First-principles data

Formula  Symmetry  Functional  Result
Cu$_{5}$ZnGaAl$_{2}$  Cmc2$_{1}$  r2SCAN meta-GGA  mean Bader charge on copper atoms -0.63 e; mean Bader charge on zinc atoms 0.11 e; mean Bader charge on gallium atoms 0.18 e; mean Bader charge on aluminum atoms 1.44 e
Cs$_{6}$WCl$_{12}$  R$\bar{3}$  r2SCAN+rVV10  mean Bader charge on cesium atoms 0.87 e; mean Bader charge on tungsten atoms 2.44 e; mean Bader charge on chlorine atoms -0.64 e